First-principles data

| Crystal | Space group | Case | Method | Remark | Result |
|---|---|---|---|---|---|
| Ag<sub>2</sub>Te<sub>2</sub>Se | C2/m, #12 | (0 0 1)-oriented surface, 17.1 Å film | DFT-HSE06 | doubtful: it includes the strain energy of another functional's geometry | surface energy 0.7 J/m2 |
| In<sub>2</sub>MnTi<sub>2</sub>S<sub>6</sub> | C2/m, #12 | - | DFT-HSE06 | - | total magnetic moment per atom 0.5 μB per atom |
| Nb2RhAl3 | P63/mmc | - | DFT-HSE06 | - | mean density of states in a window of roughly ±0.4 eV centred on E<sub>F</sub> 0.475 states/eV per atom |
| PtAg<sub>3</sub> | Pm-3m, #221 | Ni substitutional on Ag (NiAg), 1 in 24 | DFT-HSE06 | - | mean density of states in a window of roughly ±0.4 eV centred on E<sub>F</sub> 0.237 states/eV per atom; electron spin polarization in an energy window around E<sub>F</sub> -2.94 %; total spin moment per cell 1.141 μ_B; highest spin magnetic moment among all atomic sites 1.012 μ_B |
| Hf<sub>2</sub>CuGa | Fm-3m, #225 | - | r²SCAN-L | - | mean density of states in a window of roughly ±0.4 eV centred on E<sub>F</sub> 0.499 states/eV per atom |
| CrPt<sub>3</sub> | P6<sub>3</sub>/mmc, #194 | - | TM | - | ΔH<sub>f</sub> -0.2 eV atom⁻¹ |
| Ti3VC2N2 | Cm | (010) surface, 7.4 Å film | BEEF-vdW | doubtful: it includes the strain energy of another functional's geometry | surface energy 3.0 J/m2 |
| Hg<sub>4</sub>Zn<sub>2</sub>Se<sub>3</sub>Te<sub>2</sub>S | Cm, #8 | - | DFT-PBEsol | - | ΔH<sub>mix</sub> relative to Hg<sub>4</sub>Zn<sub>2</sub>Se<sub>3</sub>Te<sub>3</sub> (P3m1) and Hg<sub>4</sub>Zn<sub>2</sub>Se<sub>3</sub>S<sub>3</sub> (P3m1) 5.327 meV per atom |
| Sc<sub>6</sub>IrTeSe | P-62c, #190 | - | DFT-r2SCAN | - | mean density of states in a window of roughly ±0.4 eV centred on E<sub>F</sub> 0.952 states/eV per atom; ΔH<sub>mix</sub> relative to Sc<sub>6</sub>IrTe<sub>2</sub> (P-62m) and Sc<sub>6</sub>IrSe<sub>2</sub> (P-62m) 10.09 meV per atom |
| HfSnPt2Se8 | C2/m | neutral Hf-on-Pt antisite, 24-atom cell | OFR2 | - | mean density of states in a window of roughly ±0.4 eV centred on E<sub>F</sub> 0.212 states/eV per atom |
| CsLaTe<sub>2</sub> | R-3m, #166 | (11-20)-oriented surface, 11.7 Å film | HSEsol | - | valence band maximum below the vacuum level 4.5 eV |
| TiSn4Se10 | P-3m1 | - | HSE06+D3(BJ) | - | calculated largest energy gap near the Fermi level 0.800 eV; calculated HOMO-LUMO gap 0.800 eV |
| BaAg2Bi2 | P4/nmm | (100) surface, 7.4 Å film | optB88-vdW | - | work function 4.1 eV |
| NaBaAgSnS4 | I-4 | neutral Sn vacancy, 32-atom cell | PBEsol+SOC | - | total spin moment per cell 3.946 μ_B; highest spin magnetic moment among all atomic sites 0.280 μ_B; largest single-atom μ<sub>orb</sub> (magnitude) 0.041 μ_B |
| YSc<sub>2</sub>Zn | P4mm, #99 | neutral Sc-site vacancy (VSc) (4-fold site), 32-atom cell, from the pure elements | r²SCAN+SOC | doubtful: it includes the strain energy of another functional's geometry | E<sub>form</sub> 2.0 eV |
| CoAuSn<sub>4</sub> | R-3m, #166 | (11-20)-oriented surface, 13.4 Å film | SevenNet-0 (machine-learned potential) | - | surface energy 0.5 J/m2 |
| PdCuZnAl | P4mm, #99 | neutral Cu-site vacancy (VCu), 32-atom cell, from the pure elements | PET-OMAD-S (machine-learned potential) | - | E<sub>form</sub> 0.6 eV |
| Ca<sub>3</sub>Ag<sub>3</sub>Ga | P-1, #2 | Hg substitutional on Ga (HgGa), 1 in 4 | PET-MAD-S 1.6 (machine-learned potential) | - | substitution energy 0.1 eV |
| ZrSnPtS<sub>6</sub> | Cm, #8 | sheet, 2 layers | DFT-HSE06 | - | conduction band minimum below the vacuum level 4.9 eV |
| IrCo<sub>3</sub> | P-6m2, #187 | (11-20)-oriented surface, 5.2 Å film | DFT-PBEsol | - | mean density of states in a window of roughly ±0.2 eV centred on E<sub>F</sub> 1.357 states/eV per atom; electron spin polarization in an energy window around E<sub>F</sub> -47.99 %; highest spin magnetic moment among all atomic sites 1.891 μ_B |
| LiAlSi2O6 | C2/c | (001) surface, 4.9 Å film | DFT-r2SCAN | - | conduction band minimum below the vacuum level 3.0 eV |
| MgZn<sub>2</sub>Se<sub>3</sub> | I-4m2, #119 | neutral Se-site vacancy (VSe) (next to 4 Zn), 30-atom cell, from the pure elements | DFT-r2SCAN | - | E<sub>form</sub> 4.0 eV |
| FeCuO | P4/nmm | sheet, 1 layer | optB86b-vdW | not the ground state | mean density of states in a window of roughly ±0.2 eV centred on E<sub>F</sub> 0.790 states/eV per atom; electron spin polarization in an energy window around E<sub>F</sub> -53.65 %; highest spin magnetic moment among all atomic sites 3.014 μ_B |
| Ba<sub>4</sub>PdCuZn<sub>2</sub> | P-6m2, #187 | - | DFT-PBEsol | - | compression modulus 18 GPa |
| SrY2O4 | Cmcm | Na substituting for Sr, 25% Na | DFT-r2SCAN | - | total spin moment per cell 1 μ_B; highest spin magnetic moment among all atomic sites 0.135 μ_B |
| ZrPd14Bi | P4/mmm | neutral N interstitial, 32-atom cell | DFT-r2SCAN | - | largest displacement magnitude among host-lattice atoms 0.249 Å |
| Sc2V3O8 | C2/m | (100) surface, 14.9 Å film | DFT-r2SCAN | - | valence band maximum below the vacuum level 1.4 eV |
| TiTaNbIr | F-43m | (110) surface, 11.2 Å film | DFT-r2SCAN | - | average nearest-neighbor distance ⟨d<sub>NN</sub>⟩ 2.687 Å; vertical distance between the film's topmost and bottommost nuclei 9.332 Å; shortest interatomic contact 2.617 Å |
| K<sub>2</sub>TiNbO<sub>6</sub> | P4mm, #99 | Mn substitutional on Ti (MnTi), 1 in 4 | r²SCAN-L | doubtful: it includes the strain energy of another functional's geometry | substitution energy 3.9 eV |
| trirutile WV<sub>2</sub>O<sub>6</sub> | - | Cd substitutional on W (Cd<sub>W</sub>), 1 in 4 | DFT-HSE06 | doubtful: the cell isn't fully relaxed | substitution energy 5.3 eV |
| SrNb<sub>6</sub>Sn<sub>6</sub> | P6/mmm, #191 | neutral Sn-site vacancy (VSn) (site 1 of 3), 26-atom cell, from the pure elements | DFT (LDA) | doubtful: it includes the strain energy of another functional's geometry | E<sub>form</sub> 4.3 eV |
| Ga3Al5As8 | Pmm2 | In substituting for Ga (site 1 of 2), 1 in 6 | DSH | - | calculated largest energy gap near the Fermi level 2.125 eV; calculated HOMO-LUMO gap 2.125 eV |